Computed values

When GaAl2As3 (No. 71) is calculated with r2SCAN, the bulk modulus is 86 GPa.